DFT results

Q: What does HSE06 hybrid DFT give for orthorhombic HgP2 (space group Pna2_1)?
A: The theoretical band gap is 1.94 eV.

Q: What does TM give for monoclinic Fr4SeS5 (space group Cm)?
A: The theoretical band gap is 1.42 eV.